cubic perovskite GeI3K by PBEsol+D3 → mean electron mass 0.07 electron masses